Simulation summary

r²SCAN+rVV10 gives TlAg2HfCl8 in P-1, no. 2 an enthalpy of formation of -1.4 eV/atom.

r²SCAN+rVV10 gives NpBr2Cl2 in Cmmm, no. 65 a spacing between the uppermost valence band and the next one of like spin of 0.01 eV.